Simulation summary

| Formula | Symmetry | Case | Functional | Remark | Result |
|---|---|---|---|---|---|
| Co(tmeda)Cl2* + Al(C2H5)2* → Co(tmeda)Cl* + Al(C2H5)2Cl* on the Al/Co-terminated CoAl(110) surface | - | tmeda: tetramethylethylenediamine | harmonic transition-state theory on RPBE//rev-vdW-DF2 | may include the slab's own magnetism; only an estimate, as no saddle converged | log₁₀(k1/s⁻¹), forward step, per site with θ = 1 for each adsorbed reactant, T = 200 °C 2.5; log₁₀(k1/s⁻¹), forward step, per site with θ = 1 for each adsorbed reactant, T = 300 °C 4.1; log₁₀(k1/s⁻¹), forward step, per site with θ = 1 for each adsorbed reactant, T = 400 °C 5.3 |
| a-InGaO (In:Ga = 1:2) | - | O atom (bonded to 2 In and 1 Ga; 3.60 Å from the defect) at an O vacancy (charge 0; the missing O was bonded to 2 In and 2 Ga; nearest metals Ga at 1.5 Å, In at 1.9 Å, In at 2.3 Å, Ga at 2.5 Å and Ga at 3.4 Å) | LAK on r2SCAN geometries | such values missed their lab check; a learned potential made the glass | ¹⁷O C_Q 3.65 MHz |
| gas-phase ion-pair formation e⁻ + GaMe(OH)2 → GaMe(OH)⁺ + OH⁻ + e⁻ | - | - | PBE0-D3(BJ)//ωB97X-D3(BJ) | not checked against measurements | thermodynamic energy threshold E_thr at 0 K 9.47 eV |
| bixbyite In2O3 | Ia-3 | Ge on In's site next to N on O's site, charge 0, on the In site with 6 O at 2.18 Å, atom: N with 1 Ge at 1.92 Å and 3 In at 2.15 to 2.20 Å, part of the defect | r2SCAN | - | N Bader charge q (ground state) -1.51 e |